Computed values

RPBE//rev-vdW-DF2 predicts that the reaction Ir(acac)(CO)2* → Ir(CH3C(O)CHC(CH2)O)(CO)2* + H* on Si-terminated IrSi(011) (axes b < a < c) (acac: acetylacetonate) has a reaction barrier measured from the adsorbed reactant of 0.62 eV and an E_TS relative to the gas-phase reactant of -0.06 eV.